DFT-LDA gives O substituting for F in CaF2 in Fm-3m (1 in 16) a net spin moment of the cell of 1 μB and a largest spin moment on one atom of 0.662 μB. GGA-PBEsol gives the (110) surface of CrCo2 in I4/mmm (10.4 Å film) (remark: doubtful) a surface energy of 3.49 J/m2.